DFT results

According to r2SCAN, pyrochlore Lu2Ge2O7 has a lattice thermal conductivity along a at 300 K by the Boltzmann equation in r2SCAN of 4.69 W/(m K), a lattice thermal conductivity along b at 300 K by the Boltzmann equation in r2SCAN of 4.69 W/(m K), a lattice thermal conductivity along c at 300 K by the Boltzmann equation in r2SCAN of 4.69 W/(m K), a free path beyond which half of the heat is carried at 300 K by the Boltzmann equation in r2SCAN of 42.6 nm, a mean lattice thermal conductivity with one isotope of each element at 300 K by the Boltzmann equation in r2SCAN of 4.71 W/(m K) and a share of the heat-carrying phonons' scattering that is by four-phonon collisions at 300 K by the Boltzmann equation in r2SCAN of 11.9 %.